DFT results

Calculations on a surface F atom (bonded to 2 Hf, and to Ti of the adsorbate; 1.7 Å below the adsorbate-free surface's top heavy atom) beside intact adsorbed TiCl4 on am-HfO2 with a surface F concentration of 6.7 at./nm² (surface concentration Γ = 0.84 nm⁻²) with HSE06 ΔSCF on r2SCAN+rVV10 geometries (remark: its lab check passed, but had no case like this; one small patch, and a learned potential made the glass; the surface is metastable, as it has a lower form; a bond of the surface opens) yield a F 1s core-level binding energy (CLBE, from the surface's pre-adsorption vacuum level, aligned to one measured peak) of 690.90 eV.
Calculations on an added F atom (bonded to 2 Hf at 2.13 Å and 1 Pt at 2.24 Å; 1.9 Å into the monoclinic HfO2(010) from the electrode's outer plane) at interstitial F (1.9 Å into the monoclinic HfO2(010) from the electrode's outer plane) in a stack of m-HfO2(010) between Pt(111) electrodes with PBEsol ΔSCF on r2SCAN geometries (remark: atoms' shifts narrowly missed their lab check; one small model of the interface; the oxide's binding energies are probably too high) yield a F 1s CEBE (zero at E_F, scale calibrated to one measured line) of 684.78 eV.
Calculations on an added F atom (bonded to 1 In at 2.11 Å, 1 Zn at 2.13 Å and 1 Hf at 2.72 Å; 0.9 Å into the amorphous InGaZnO4 from the interface) at an O vacancy with added F (charge +1; 0.9 Å into the amorphous InGaZnO4 from the interface) in a stack of a-HfO2 on a-InGaZnO4 with HSE06 ΔSCF (remark: atoms' shifts narrowly missed their lab check; one small model of the interface; includes a wider rearrangement of the stack) yield a F 1s photoelectron binding energy E_b (from the a-InGaZnO4 valence-band top, scale anchored to one experimental line) of 681.46 eV.
With r2SCAN ΔSCF on r2SCAN+rVV10 geometries, we obtain for an F atom (bonded to Ta of the surface) of reacted CF3 (split into CF2 (on Ta) and F (on Ta)) on distorted cubic TaN(100) without adsorbates (surface concentration Γ = 0.65 nm⁻²) (remark: its lab check passed, but had no case like this; the thin slab distorts; the surface is metastable, as it has a lower form; the slab is probably too thin, so it may be 0.4 eV off; other products may be lower) a binding energy of the F 1s photoemission line (zero at the Fermi level, calibrated using one measured line) of 684.26 eV.
With HSE06 ΔSCF on r2SCAN+rVV10 geometries, we obtain for an F atom (bonded to C, and to Zr of the surface; F-C 1.49 Å, F-surface Zr 2.51 Å) of intact adsorbed hexafluorobutadiene on bare monoclinic ZrO2(-111) (coverage 0.75 per nm²) (remark: its lab check passed, but had no case like this; at best metastable, as a reacted form is lower) a F 1s core-level binding energy (CLBE, from the surface's pre-adsorption vacuum level, aligned to one measured peak) of 690.66 eV.
With HSE06 ΔSCF on r2SCAN+rVV10 geometries, we obtain for a surface F atom (bonded to Ti of the adsorbate; 0.4 Å above the adsorbate-free surface's top heavy atom) beside reacted Ti(NMe2)4 (split into C6H18FN3Ti (with F from the slab, with no bond to the surface) and C2H6N (on Si)) on Si(100)-(2×1), with one F on each dimer atom (coverage 0.85 per nm²) (remark: its lab check passed, but had no case like this; other products may be lower) a F 1s core-level binding energy (CLBE, from the surface's pre-adsorption vacuum level, aligned to one measured peak) of 689.98 eV.
With r2SCAN ΔSCF on r2SCAN+rVV10 geometries, we obtain for an F atom (bonded to 2 Zn of the surface) of the adsorbed product of the step WF5* → WF4* + F* (earlier: WF6 dissociates at its bond to F) on bare (10-10) facet of hexagonal wurtzite ZnO (surface concentration Γ = 0.75 nm⁻²) (remark: its lab check passed, but had no case like this; the product may have lower forms) a F 1s core-level binding energy (CLBE, from the surface's pre-adsorption vacuum level, aligned to one measured peak) of 688.91 eV.
With PBEsol ΔSCF on r2SCAN+rVV10 geometries, we obtain for an F atom (bonded to Si of the surface) of reacted WF6 (split into F5W (on N) and F (on Si)) on amorphous Si3N4 slab with 4.3 F/nm² and 4.3 NH/nm² on its surface (surface concentration Γ = 0.86 nm⁻²) (remark: its lab check passed, but had no case like this; one small patch, and a learned potential made the glass; the surface is metastable, as it has a lower form; other products may be lower) a F 1s core-level binding energy (CLBE, from the surface's pre-adsorption vacuum level, aligned to one measured peak) of 691.11 eV.
Calculations on an F atom (bonded to 3 Pd of the surface; one of 2 alike) of reacted ClF3 (split into Cl (on Pd) and 3 × F (on Pd)) on adsorbate-free Pd(111) (surface concentration Γ = 0.95 nm⁻²) with RPBE ΔSCF on r2SCAN+rVV10 geometries (remark: its lab check passed, but had no case like this; other products may be lower) yield a binding energy of the F 1s photoemission line (zero at the Fermi level, calibrated using one measured line) of 681.94 eV.
With PBEsol ΔSCF on r2SCAN+rVV10 geometries, we obtain for an F atom (bonded to 3 Ta of the surface) of reacted HF (split into F (on Ta) and H (on Ta)) on adsorbate-free Ta(110) (surface concentration Γ = 0.81 nm⁻²) (remark: its lab check passed, but had no case like this; other products may be lower) a binding energy of the F 1s photoemission line (zero at the Fermi level, calibrated using one measured line) of 685.39 eV.
Calculations on an F atom (in F4Mo; bonded to Mo, and to Ga of the surface; F-Mo 1.99 Å, F-surface Ga 1.94 Å) of reacted MoF6 (split into F4Mo (on Ga and O) and 2 × F (on Ga)) on β-Ga2O3 (010) surface without adsorbates (surface concentration Γ = 0.73 nm⁻²) with HSE06 ΔSCF on r2SCAN+rVV10 geometries (remark: its lab check passed, but had no case like this; the surface is metastable, as it has a lower form; other products may be lower; less sure, as electrons probably drifted into a level that the hole pulls down) yield a F 1s core-level binding energy (CLBE, from the surface's pre-adsorption vacuum level, aligned to one measured peak) of 691.79 eV.
With HSE06 ΔSCF on HSE06+D3(BJ) geometries, we obtain for an added F atom (bonded to 2 Hf at 2.08 to 2.13 Å with an angle of 105°; 1.4 Å into the amorphous HfO2 from the interface) at an O dangling bond (backed by two Hf) with F in place of the O (charge 0; 1.4 Å into the amorphous HfO2 from the interface) in a stack of amorphous HfO2 on monolayer WSe2 (remark: atoms' shifts narrowly missed their lab check; one small model of the interface) a F 1s binding energy referenced to the valence band maximum of monolayer WSe2, single-line calibrated of 684.70 eV.
Calculations on an F atom (bonded to Ge of the surface) of reacted XeF2 (split into Xe (with no bond to the surface) and 2 × F (on Ge)) on Ge(100)-2×1 surface saturated with H–Ge–Ge–OH dimers, all oriented the same way within a row (surface concentration Γ = 0.78 nm⁻²) with PBEsol ΔSCF on r2SCAN+rVV10 geometries (remark: its lab check passed, but had no case like this; other products may be lower) yield a F 1s core-level binding energy (CLBE, from the surface's pre-adsorption vacuum level, aligned to one measured peak) of 689.25 eV.
With HSE06 ΔSCF on r2SCAN+rVV10 geometries, we obtain for an F atom (bonded to Cl) of intact adsorbed ClF3 on bare MgO(100) surface (surface concentration Γ = 0.71 nm⁻²) (remark: its lab check passed, but had no case like this; at best metastable, as a reacted form is lower; less sure, as electrons probably drifted into a level that the hole pulls down) a F 1s core-level binding energy (CLBE, from the surface's pre-adsorption vacuum level, aligned to one measured peak) of 688.34 eV.
With r2SCAN ΔSCF on r2SCAN+rVV10 geometries, we obtain for an F atom (in F3Si; bonded to Si; one of 3 alike) of reacted SiF4 (split into F3Si (on Ge) and F (on Si)) on adsorbate-free (100) surface of Si0.5Ge0.5 with p(2×2)-ordered tilted dimers (surface concentration Γ = 0.82 nm⁻²) (remark: its lab check passed, but had no case like this; one random arrangement of the alloy; other products may be lower) a F 1s core-level binding energy (CLBE, from the surface's pre-adsorption vacuum level, aligned to one measured peak) of 691.70 eV.
Calculations on an added F atom (bonded to 2 Hf at 2.04 to 2.23 Å and 1 Ti at 2.25 Å; 2.1 Å into the amorphous HfO2 from the electrode's outer plane) at F on O's site (2.1 Å into the amorphous HfO2 from the electrode's outer plane) in a stack of MIM capacitor with TiN(001) electrodes, amorphous HfO2 and amorphous SiO2 dielectrics and 1.7 added O per nm² with r2SCAN ΔSCF (remark: atoms' shifts narrowly missed their lab check; one small model of the interface; the stack has a lower, rebuilt form; the oxide's binding energies are probably too high) yield a F 1s CEBE (zero at E_F, scale calibrated to one measured line) of 687.11 eV.
Calculations on a surface F atom (bonded to Al; accepting an H bond from O; level with the adsorbate-free surface's top heavy atom) beside intact adsorbed acetic acid on AlN(0001), with three F for every four top Al atoms (coverage 1.00 per nm²) with r2SCAN ΔSCF on r2SCAN+rVV10 geometries (remark: its lab check passed, but had no case like this; the slab has an unscreened polarization field; the slab's own field lowers the top's lines by roughly 0.55 eV against the substrate's; a bond of the surface opens) yield a F 1s core-level binding energy (CLBE, from the surface's pre-adsorption vacuum level, aligned to one measured peak) of 691.62 eV.
Calculations on an added F atom (bonded to 2 Zn at 2.07 to 2.10 Å and 1 In at 2.10 Å; 2.5 Å into the amorphous InGaZn4O7 from the interface) at an O vacancy with added 2 F (charge 0; 1.3 Å into the amorphous InGaZn4O7 from the interface) in a stack of amorphous HfO2 on amorphous InGaZn4O7 with HSE06 ΔSCF (remark: atoms' shifts narrowly missed their lab check; one small model of the interface) yield a F 1s photoelectron binding energy E_b (from the a-InGaZn4O7 valence-band top, scale anchored to one experimental line) of 682.51 eV.
Calculations on an F atom (in F5Mo; bonded to Mo, and to Y of the surface) of reacted MoF6 (split into F5Mo (on O and Y) and F (on Y)) on (111)-oriented bixbyite Y2O3 with a bare surface (surface concentration Γ = 0.52 nm⁻²) with r2SCAN ΔSCF on r2SCAN+rVV10 geometries (remark: its lab check passed, but had no case like this; other products may be lower; less sure, as electrons probably drifted into a level that the hole pulls down) yield a F 1s core-level binding energy (CLBE, from the surface's pre-adsorption vacuum level, aligned to one measured peak) of 690.34 eV.
With PBEsol ΔSCF on r2SCAN+rVV10 geometries, we obtain for an F atom (bonded to C) of intact adsorbed CF on Ru(0001) slab with H adatoms in threefold fcc sites at full monolayer coverage (surface concentration Γ = 0.99 nm⁻²) (remark: its lab check passed, but had no case like this; at best metastable, as a reacted form is lower; a bond of the surface opens) a binding energy of the F 1s photoemission line (zero at the Fermi level, calibrated using one measured line) of 686.02 eV.
With PBEsol ΔSCF on r2SCAN+rVV10 geometries, we obtain for an F atom (bonded to 3 W of the surface) of reacted MoF6 (split into F5Mo (on O and W) and F (on W)) on O(2×1)/W(110) with threefold-hollow adsorption at θ_O = 0.5 (surface concentration Γ = 0.88 nm⁻²) (remark: its lab check passed, but had no case like this; other products may be lower) a binding energy of the F 1s photoemission line (zero at the Fermi level, calibrated using one measured line) of 684.83 eV.